Calculated properties

gaseous CoI(CO)3, name: tricarbonyliodocobalt; ωB97M-V//ωB97X-D3(BJ) (remark: not checked against measurements; a ground state's spin is unsure; spin-contaminated); vertical ionization energy: 8.32 eV
α-quartz SiO₂(0001) with a geminal silanol surface concentration of 9.7 × 10¹⁴ cm⁻², C atom (in C12H33HfN4; bonded to 3 H and C; C-C 1.51 Å) of reacted Hf(NEtMe)4 (turned into C12H33HfN4 (with H from the slab, on O)), surface coverage 0.70 nm⁻²; HSE06 ΔSCF on r2SCAN+rVV10 geometries (remark: not checked against measurements; other products may be lower); core-level C 1s binding-energy shift (relative to C bonded to 3 H and C in gaseous Hf(NEtMe)4): 0.58 eV
SiO₂/Si₃N₄, N atom (bonded to 3 Si at 1.68 to 1.76 Å; 3.8 Å from the defect's centre; 3.7 Å into the amorphous Si3N4 from the interface) at a Si dangling bond (backed by two N and one O) (charge -1; 0.2 Å into the amorphous Si3N4 from the interface) in a stack; HSE06 ΔSCF (remark: atoms' shifts narrowly missed their lab check; one small model of the interface); core-level N 1s binding-energy shift (relative to the mean line inside the amorphous Si3N4 without the defect): -0.52 eV
Gd/F co-substituted polar orthorhombic HfO₂, Gd at 3.12% of the cation sublattice and F at 1.56% of the anion sublattice, 0 GPa, one Hf₃₁GdO₆₃F quasirandom supercell, lowest of the unconstrained ferroelectric switching paths found, 32 formula units; HSE06 on r2SCAN+rVV10 geometries (remark: not checked against measurements); switching barrier: 67.8 meV per formula unit